Task: estimate the finite-field PBEsol result for those unreacted O-H bonds that were held in place (5 per cell) around the step O-SiMe3* + ZnEt2 → O-ZnEt* + SiMe3Et (earlier: SiMe3(NMe2) binds at O-H and loses NMe2 as HNMe2) on α-cristobalite SiO2(101) with 4.9 single silanols per nm² (1.6 nm² cell) (remark: not checked against measurements; each bond is taken as a local mode).
Answer: total stretching-mode intensity IIR before the reaction step (surface-normal field) 32 km/mol

Q: What does finite-field PBEsol give for those unreacted O-H bonds that were held in place (3 per cell) around the step O-H* + HfBr4 → O-HfBr3* + HBr on HfO2(-111) (monoclinic, hydroxylated, terminal OH 2.3/nm², bridging OH 2.3/nm²) (1.3 nm² per periodic cell) (remark: not checked against measurements; the product may have lower forms; each bond is taken as a local mode)?
A: The total IR absorption intensity of these bonds' stretches in the step's product state (E-field along the surface normal) is 51 km/mol.

Task: estimate the finite-field PBEsol result for those unreacted Ge-H bonds that were held in place (3 per cell) around the step Ge-H* + Hf(NEtMe)4 → Ge-Hf(NEtMe)3* + HNEtMe on H-saturated Ge(100)-2×1 (two H per dimer, one on each Ge) (1.3 nm² per periodic cell) (remark: not checked against measurements; each bond is taken as a local mode).
Answer: total stretching-mode intensity IIR before the reaction step (surface-normal field) 77 km/mol

Q: What does finite-field PBEsol give for those unreacted Si-H bonds that were held in place (3 per cell) around the step Si-H* + SiMe3(NMe2) → Si-SiMe3* + HNMe2 on H/Si0.5Ge0.5(100)-(2×1) with two H per dimer (one on each atom) (1.2 nm² per periodic cell) (remark: not checked against measurements; one random arrangement of the alloy; the product may have lower forms; each bond is taken as a local mode)?
A: The total IR absorption intensity of these bonds' stretches in the step's product state (E-field along the surface normal) is 30 km/mol.

Q: What does finite-field PBEsol give for those unreacted O-H bonds that were held in place (17 per cell) around the step O-H* + O-SiMe2(NMe2)* → (O)2SiMe2* + HNMe2 (earlier: SiMe2(NMe2)2 binds at O-H and loses NMe2 as HNMe2) on OH-terminated α-Al2O3(0001) with 15.3 bridging OH nm⁻² (1.4 nm² per periodic cell) (remark: not checked against measurements; each bond is taken as a local mode)?
A: The total stretching-mode intensity IIR before the reaction step (surface-normal field) is 63 km/mol.

Task: estimate the finite-field PBEsol result for those unreacted O-H bonds that were held in place (7 per cell) around the step O-HfCl3* + H2O → O-HfCl2(OH)* + HCl (earlier: HfCl4 binds at O-H and loses Cl as HCl) on hydroxylated hexagonal La2O3(0001), with 10.0 OH per nm² (1.2 nm² cell) (remark: not checked against measurements; one of several forms of this termination; the product may have lower forms; each bond is taken as a local mode).
Answer: total IR absorption intensity of these bonds' stretches in the step's product state (E-field along the surface normal) 87 km/mol